Calculated properties

At the PBEsol level, the point defect Mo_W (site 4 of 4) in tetragonal NbW7 in #123 (1 in 28) shows a DOS near EF (about ±0.4 eV) of 0.420 states/eV per atom.
According to HISS, a (100)-oriented tetragonal CaScTiPt2 surface in #119 (13.1 Å film) (remark: doubtful: it includes the strain energy of another functional's geometry) has a surface energy σ of 1.3 J/m2.
At the PBEsol level, monoclinic Cd3Zn6Se3AsTe5 in #8 (middle pair) (remark: doubtful: the k-mesh, or the interpolation on it, may be too coarse) shows an E(pair) − E(isolated defects) of 0.003 eV.
According to HSE06, the (110) surface of Y4CN in Imma (10.0 Å film) has a theoretical E_gap of 0.0 eV.
According to PBEsol, a neutral Ge vacancy (site 2 of 4) in Y3Mn2Ge7 in P2/m (24-atom cell, from the pure elements) (remark: doubtful) has an E_form of 2.6 eV.
According to DD-RSH-CAM, the point defect Si_P in monoclinic SrGeP2O8 in #12 (1 in 8) has a theoretical HOMO-LUMO gap of 5.744 eV, a net μ_spin per cell of 1 μ_B and a max. atomic spin moment ms of 0.773 μ_B.
At the LAK level, triclinic Sc8Te7Se5 in #1 (remark: doubtful: it includes the strain energy of another functional's geometry) shows a formation energy from the elements of -1.5 eV/atom.
According to GAM, the (11-20) surface of Ca4Ag2ZnGa in R-3m (5.1 Å film) has a workfunction of 2.8 eV.